Computed values

Formula; Case; Functional; Remark; Result
cleavage of the Si–Ge bond by aqueous HF2⁻ in the SiH2(GeH3)-GeH3 cluster model of SiGe; associative path, 1 extra explicit water, 1 M etchant; ωB97M-V/SMD//B3LYP-D4; "this method missed its lab check; the change with temperature is unreliable; a lower path may exist; with so few waters the barrier may be far off; ωB97M-V's barriers for Ge and SiGe are far above those from measured etch rates"; "Gibbs energy barrier at 80 °C (largest rise from the reactants or any minimum reached first) 105.5 kJ/mol; log10 of the Eyring rate per bond in s⁻¹ (80 °C, 1 mol/L of etchant) -2.7"
the aqueous oxidation of the Si-P bond of SiH2(OH)-PH2 (a cluster model of phosphorus-doped silicon) by H2SO5; 3 further explicit waters, etchant at 1 mol/L, its parts already together, multistep oxidation; ωB97M-V/SMD//B3LYP-D4; "this method missed its lab check; the change with temperature is unreliable; B3LYP-D4 and ωB97M-V disagree, so the saddle may be misplaced"; "Gibbs energy barrier at 80 °C (largest rise from the reactants or any minimum reached first) 98.4 kJ/mol; log10 of the Eyring rate per bond in s⁻¹ (80 °C, 1 mol/L of preassociated etchant) -1.7; Gibbs energy barrier at 130 °C (largest rise from the reactants or any minimum reached first) 107.2 kJ/mol; log10 of the Eyring rate per bond in s⁻¹ (130 °C, 1 mol/L of preassociated etchant) -1.0"
aqueous cleavage of the Si-O bond of Si(C(CH3)3)(CH3)2-OSiH3 (a cluster model of a silylated oxide or low-k film) by HF with H3O⁺; 3 additional explicit water molecules, 1 M preassociated etchant, direct pathway without adduct formation; ωB97M-V/SMD//B3LYP-D4; "this method missed its lab check; the change with temperature is unreliable"; "Gibbs energy barrier at 80 °C (largest rise from the reactants or any minimum reached first) 109.7 kJ/mol; log10 of the Eyring rate per bond in s⁻¹ (80 °C, 1 mol/L of preassociated etchant) -3.4"
splitting of the silicon model compound SiF3-SiH2F at the Si-Si bond by HF in water; 3 added explicit waters, c(etchant) = 1 mol/L, along the associative path; ωB97M-V/SMD//B3LYP-D4; "this method missed its lab check; the change with temperature is unreliable"; "Gibbs energy barrier at 80 °C (largest rise from the reactants or any minimum reached first, even off the path) 101.1 kJ/mol; log10 of the Eyring rate per bond in s⁻¹ (80 °C, 1 mol/L of etchant) -2.1"
aqueous cleavage of the Ge-Si bond of Ge(OH)2-Si on an edge of a ten-atom cage cut from silicon and capped with H, as on a (100) face, with Si elsewhere (a cluster model of SiGe) by HF2⁻; 3 added explicit waters, c(etchant) = 1 mol/L, along the associative path; ωB97M-V/SMD//B3LYP-D4; "this method missed its lab check; the change with temperature is unreliable; ωB97M-V's barriers for Ge and SiGe are far above those from measured etch rates"; "Gibbs energy barrier at 80 °C (largest rise from the reactants or any minimum reached first) 134.0 kJ/mol; log10 of the Eyring rate per bond in s⁻¹ (80 °C, 1 mol/L of etchant) -7.0"
W–N bond cleavage in WO2(OH)-NHWO2OH (a cluster model of an oxidized tungsten nitride surface) by H3PO4 in aqueous solution; 3 additional explicit H₂O, etchant at 1 mol L⁻¹, path starting with binding of the new group at the metal center; ωB97M-V/SMD//B3LYP-D4; "this method missed its lab check; the change with temperature is unreliable; the vibrations don't confirm a saddle; the metal has fewer neighbors than in many solids, so may react far more easily than its film; the metal may hold too few waters; ωB97M-V's barriers on metals are below measured ones; forms with a further bridge, which can be much lower, were left out"; "Gibbs energy barrier at 80 °C (largest rise from the reactants or any minimum reached first) 31.4 kJ/mol; log10 of the Eyring rate per bond in s⁻¹ (80 °C, 1 mol/L of etchant) 8.2; Gibbs energy barrier at 160 °C (largest rise from the reactants or any minimum reached first) 30.3 kJ/mol; log10 of the Eyring rate per bond in s⁻¹ (160 °C, 1 mol/L of etchant) 9.3"
cleavage of the Si–O bond in Si(C2H5)(CH3)2-OSiH3 (a model cluster for a silylated oxide or low-k dielectric) by aqueous HF2⁻; 3 added explicit waters, c(etchant) = 1 mol/L, along the associative path; ωB97M-V/SMD//B3LYP-D4; "this method missed its lab check; the change with temperature is unreliable"; "Gibbs energy barrier at 80 °C (largest rise from the reactants or any minimum reached first) 96.2 kJ/mol; log10 of the Eyring rate per bond in s⁻¹ (80 °C, 1 mol/L of etchant) -1.4"
the aqueous cleavage of the Si-O bond of Si(C2H5)(CH3)2-OSiH3 (a cluster model of a silylated oxide or low-k film) by water (helped by H3PO4); 3 further explicit waters, etchant at 1 mol/L, direct path with no adduct; ωB97M-V/SMD//B3LYP-D4; "this method missed its lab check; the change with temperature is unreliable"; "Gibbs energy barrier at 80 °C (largest rise from the reactants or any minimum reached first) 110.2 kJ/mol; log10 of the Eyring rate per bond in s⁻¹ (80 °C, 1 mol/L of etchant) -3.4; Gibbs energy barrier at 160 °C (largest rise from the reactants or any minimum reached first) 126.6 kJ/mol; log10 of the Eyring rate per bond in s⁻¹ (160 °C, 1 mol/L of etchant) -2.3"
HF/H3O⁺ attack on the Si-N bond of SiF2-NH in the cyclic Si3N4 model cluster SiF2NH(SiH2NH)3 in aqueous solution; 3 additional explicit water molecules, 1 M preassociated etchant, associative pathway; ωB97M-V/SMD//B3LYP-D4; "this method missed its lab check; the change with temperature is unreliable; another path, with a much lower barrier, may be taken instead; ωB97M-V's Si-N barriers are far below those from measured etch rates"; "Gibbs energy barrier at 80 °C (largest rise from the reactants or any minimum reached first) 44.4 kJ/mol; log10 of the Eyring rate per bond in s⁻¹ (80 °C, 1 mol/L of preassociated etchant) 6.3"
Al–N bond cleavage in Al(NH2)2(NH3)-NHAl(NH2)2(NH3) (a cluster model of AlN) by H3PO4 in aqueous solution; 3 additional explicit H₂O, etchant at 1 mol L⁻¹, path starting with binding of the new group at the metal center; ωB97M-V/SMD//B3LYP-D4; "this method missed its lab check; the change with temperature is unreliable; the metal has fewer neighbors than in many solids, so may react far more easily than its film; the metal may hold too few waters; ωB97M-V's barriers on metals are below measured ones; forms with a further bridge, which can be much lower, were left out"; "Gibbs energy barrier at 80 °C (largest rise from the reactants or any minimum reached first) 58.6 kJ/mol; log10 of the Eyring rate per bond in s⁻¹ (80 °C, 1 mol/L of etchant) 4.2; Gibbs energy barrier at 160 °C (largest rise from the reactants or any minimum reached first) 58.2 kJ/mol; log10 of the Eyring rate per bond in s⁻¹ (160 °C, 1 mol/L of etchant) 5.9"
F⁻ attack with NH4⁺ on the Ge-Ge bond of GeH2(OH)-GeH3 in aqueous solution (germanium cluster model); 3 additional explicit water molecules, 1 M preassociated etchant, associative pathway; ωB97M-V/SMD//B3LYP-D4; "this method missed its lab check; the change with temperature is unreliable; ωB97M-V's barriers for Ge and SiGe are far above those from measured etch rates"; "Gibbs energy barrier at 80 °C (largest rise from the reactants or any minimum reached first) 135.7 kJ/mol; log10 of the Eyring rate per bond in s⁻¹ (80 °C, 1 mol/L of preassociated etchant) -7.2"
cleavage of the Si–O bond in Si(CH2CH2CF3)(CH3)2-OSiH3 (a model cluster for a silylated oxide or low-k dielectric) by aqueous OH⁻; 3 added explicit waters, c(etchant) = 1 mol/L, along the associative path; ωB97M-V/SMD//B3LYP-D4; "this method missed its lab check; the change with temperature is unreliable"; "Gibbs energy barrier at 80 °C (largest rise from the reactants or any minimum reached first) 81.6 kJ/mol; log10 of the Eyring rate per bond in s⁻¹ (80 °C, 1 mol/L of etchant) 0.8"
Si(NH2)F2-N(SiH3)2 + HO2⁻ (O-O intact) in aqueous solution, Si-N bond cleavage (silicon nitride cluster model); 3 added explicit waters, c(etchant) = 1 mol/L, along the associative path; ωB97M-V/SMD//B3LYP-D4; "this method missed its lab check; the change with temperature is unreliable; probably overstates the barrier, as another protonated group would leave first; ωB97M-V's Si-N barriers are far below those from measured etch rates"; "Gibbs energy barrier at 80 °C (largest rise from the reactants or any minimum reached first) 52.0 kJ/mol; log10 of the Eyring rate per bond in s⁻¹ (80 °C, 1 mol/L of etchant) 5.2"
HF-mediated Si–N bond cleavage in the SiF3-NHSiH3 cluster model of SiN_x in water; 4 added explicit waters, c(etchant) = 1 mol/L, along the associative path; ωB97M-V/SMD//B3LYP-D4; "this method missed its lab check; the change with temperature is unreliable; ωB97M-V's Si-N barriers are far below those from measured etch rates"; "Gibbs energy barrier at 80 °C (largest rise from the reactants or any minimum reached first) 45.8 kJ/mol; log10 of the Eyring rate per bond in s⁻¹ (80 °C, 1 mol/L of etchant) 6.1"
the aqueous cleavage of the Si-O bond of Si(OSiH3)(OH)2-OH (a cluster model of SiO2) by HO2⁻ (keeping its O-O bond); 3 further explicit waters, etchant at 1 mol/L, associative path; ωB97M-V/SMD//B3LYP-D4; "this method missed its lab check; the change with temperature is unreliable"; "Gibbs energy barrier at 80 °C (largest rise from the reactants or any minimum reached first) 72.8 kJ/mol; log10 of the Eyring rate per bond in s⁻¹ (80 °C, 1 mol/L of etchant) 2.1"
splitting of the silicon model compound Si(OH)3-SiH(SiH3)2 at the Si-Si bond by HF in water; 3 added explicit waters, c(etchant) = 1 mol/L, along the associative path; ωB97M-V/SMD//B3LYP-D4; "this method missed its lab check; the change with temperature is unreliable"; "Gibbs energy barrier at 80 °C (largest rise from the reactants or any minimum reached first) 71.6 kJ/mol; log10 of the Eyring rate per bond in s⁻¹ (80 °C, 1 mol/L of etchant) 2.3"
hydrolytic Si–N scission by the acid H3O⁺(aq) in a SiF3-NHSi(OH)3 cluster representing silicon nitride; 3 added explicit waters, c(etchant) = 1 mol/L, along the associative path; ωB97M-V/SMD//B3LYP-D4; "this method missed its lab check; the change with temperature is unreliable; ωB97M-V's Si-N barriers are far below those from measured etch rates"; "Gibbs energy barrier at 80 °C (largest rise from the reactants or any minimum reached first) 71.3 kJ/mol; log10 of the Eyring rate per bond in s⁻¹ (80 °C, 1 mol/L of etchant) 2.3; Gibbs energy barrier at 160 °C (largest rise from the reactants or any minimum reached first) 90.9 kJ/mol; log10 of the Eyring rate per bond in s⁻¹ (160 °C, 1 mol/L of etchant) 2.0"
Si–O bond cleavage in water of the SiON model cluster Si(NH2)2(OH)–OSiH3 by HF2⁻ accompanied by NH4⁺; 3 additional explicit water molecules, 1 M preassociated etchant, associative pathway; ωB97M-V/SMD//B3LYP-D4; "this method missed its lab check; the change with temperature is unreliable; probably overstates the barrier, as another protonated group would leave first"; "Gibbs energy barrier at 80 °C (largest rise from the reactants or any minimum reached first) 90.5 kJ/mol; log10 of the Eyring rate per bond in s⁻¹ (80 °C, 1 mol/L of preassociated etchant) -0.5"
aqueous-phase H2O2 oxidation of the Si(OH)3-SiH2OH cluster model of Si at its Si-Si bond; stepwise oxidation mechanism, 3 additional explicit waters, etchant concentration 1 mol/L; ωB97M-V/SMD//B3LYP-D4; "this method missed its lab check; the change with temperature is unreliable"; "Gibbs energy barrier at 80 °C (largest rise from the reactants or any minimum reached first) 107.7 kJ/mol; log10 of the Eyring rate per bond in s⁻¹ (80 °C, 1 mol/L of etchant) -3.1"
cleavage of the Si–O bond by aqueous OH⁻ in the SiF3-OSi(OH)3 cluster model of SiO2; 2 added explicit waters, c(etchant) = 1 mol/L, along the associative path; ωB97M-V/SMD//B3LYP-D4; "this method missed its lab check; the change with temperature is unreliable"; "Gibbs energy barrier at 80 °C (largest rise from the reactants or any minimum reached first) 76.0 kJ/mol; log10 of the Eyring rate per bond in s⁻¹ (80 °C, 1 mol/L of etchant) 1.6"
Ge-Ge bond cleavage in GeH2(GeH3)-GeH3 (a cluster model of germanium) by OH⁻ in aqueous solution; cluster-continuum, 1 added explicit waters, etchant at 1 M, direct pathway without adduct intermediate; ωB97M-V/SMD//B3LYP-D4; "this method missed its lab check; the change with temperature is unreliable; with so few waters the barrier may be far off; ωB97M-V's barriers for Ge and SiGe are far above those from measured etch rates"; "Gibbs energy barrier at 80 °C (largest rise from the reactants or any minimum reached first) 99.0 kJ/mol; log10 of the Eyring rate per bond in s⁻¹ (80 °C, 1 mol/L of etchant) -1.8"
cleavage of the Si–O bond by aqueous OH⁻ in the SiF3-OSiH3 cluster model of SiO2; 2 added explicit waters, c(etchant) = 1 mol/L, along the associative path; ωB97M-V/SMD//B3LYP-D4; "this method missed its lab check; the change with temperature is unreliable"; "Gibbs energy barrier at 80 °C (largest rise from the reactants or any minimum reached first) 74.5 kJ/mol; log10 of the Eyring rate per bond in s⁻¹ (80 °C, 1 mol/L of etchant) 1.8"
Mo–O bond cleavage in MoO2(OH)-OMoO2OH (a cluster model of MoO3) by HF in aqueous solution; 4 additional explicit H₂O, etchant at 1 mol L⁻¹, path starting with binding of the new group at the metal center; ωB97M-V/SMD//B3LYP-D4; "this method missed its lab check; the change with temperature is unreliable; the metal has fewer neighbors than in many solids, so may react far more easily than its film; the metal may hold too few waters; ωB97M-V's barriers on metals are below measured ones; forms with a further bridge, which can be much lower, were left out"; "Gibbs energy barrier at 80 °C (largest rise from the reactants or any minimum reached first) 56.0 kJ/mol; log10 of the Eyring rate per bond in s⁻¹ (80 °C, 1 mol/L of etchant) 4.6"
In-P bond breaking by acid hydrolysis (H3O⁺, aqueous) in the In(OH)2(H2O)-PH2 cluster model of InP; hydrolysis reaction, 4 additional explicit waters, etchant concentration 1 mol/L; ωB97M-V/SMD//B3LYP-D4; "this method missed its lab check; the change with temperature is unreliable; the metal has fewer neighbors than in many solids, so may react far more easily than its film; the metal may hold too few waters; ωB97M-V's barriers on metals are below measured ones"; "Gibbs energy barrier at 80 °C (largest rise from the reactants or any minimum reached first) 96.8 kJ/mol; log10 of the Eyring rate per bond in s⁻¹ (80 °C, 1 mol/L of etchant) -1.4; Gibbs energy barrier at 160 °C (largest rise from the reactants or any minimum reached first) 98.0 kJ/mol; log10 of the Eyring rate per bond in s⁻¹ (160 °C, 1 mol/L of etchant) 1.1"
aqueous Si-N bond scission in Si(SiH3)2(NH2)-NHSiH3, a silicon-rich nitride cluster, by HF; 3 added explicit waters, c(etchant) = 1 mol/L, along the associative path; ωB97M-V/SMD//B3LYP-D4; "this method missed its lab check; the change with temperature is unreliable; probably overstates the barrier, as another protonated group would leave first; a lower path may exist; ωB97M-V's Si-N barriers are far below those from measured etch rates"; "Gibbs energy barrier at 80 °C (largest rise from the reactants or any minimum reached first) 73.1 kJ/mol; log10 of the Eyring rate per bond in s⁻¹ (80 °C, 1 mol/L of etchant) 2.1"
the aqueous cleavage of the Si-N bond of Si(OH)3-NHSiH3 (a cluster model of silicon nitride) by H3PO4; 2 further explicit waters, etchant at 1 mol/L, associative path; ωB97M-V/SMD//B3LYP-D4; "this method missed its lab check; the change with temperature is unreliable; ωB97M-V's Si-N barriers are far below those from measured etch rates"; "Gibbs energy barrier at 80 °C (largest rise from the reactants or any minimum reached first) 47.9 kJ/mol; log10 of the Eyring rate per bond in s⁻¹ (80 °C, 1 mol/L of etchant) 5.8; Gibbs energy barrier at 160 °C (largest rise from the reactants or any minimum reached first) 64.3 kJ/mol; log10 of the Eyring rate per bond in s⁻¹ (160 °C, 1 mol/L of etchant) 5.2"
acidic hydrolysis of Si(SiH3)3–Br (a cluster model for Si after halogen-based etching) at its Si–Br bond by H3O⁺ in water; 6 added explicit waters, c(etchant) = 1 mol/L, along the associative path; ωB97M-V/SMD//B3LYP-D4; "this method missed its lab check; the change with temperature is unreliable; probably too high, as the hydronium must stay beside the bond"; "Gibbs energy barrier at 80 °C (largest rise from the reactants or any minimum reached first) 48.3 kJ/mol; log10 of the Eyring rate per bond in s⁻¹ (80 °C, 1 mol/L of etchant) 5.7; Gibbs energy barrier at 160 °C (largest rise from the reactants or any minimum reached first) 65.2 kJ/mol; log10 of the Eyring rate per bond in s⁻¹ (160 °C, 1 mol/L of etchant) 5.1"
aqueous SiH(OH)2-SiH3 + H2O reaction assisted by NH3 (Si–Si cleavage in a cluster model of silicon); 3 added explicit waters, c(etchant) = 1 mol/L, along the associative path; ωB97M-V/SMD//B3LYP-D4; "this method missed its lab check; the change with temperature is unreliable"; "Gibbs energy barrier at 80 °C (largest rise from the reactants or any minimum reached first) 65.1 kJ/mol; log10 of the Eyring rate per bond in s⁻¹ (80 °C, 1 mol/L of etchant) 3.2"